DFT results

formula, system, functional, remark, "q_Bader(O, reacting atom) at the TS [e]", "q_Bader(Si, reacting atom) at the TS [e]", "q_Bader(C, reacting atom) at the TS [e]"
amorphous SiO2 surface with an F coverage of 4.1 nm⁻², "etch step (*O)SiF3 + CF3(g) → *OCF3 + SiF3(g) (CF3• breaking the last Si-O back bond, from the O side; once the site has reacted with 1 HF), at a site where one Si atom starts bonded to F at 1.56, F at 1.56, F at 1.57, O at 1.60 Å, 1.45 nm² cell", r²SCAN+rVV10, "one patch of a glass that a learned potential made; one site of one small amorphous model; the surface is metastable, as it has a lower form", -1.53, 3.06, 2.32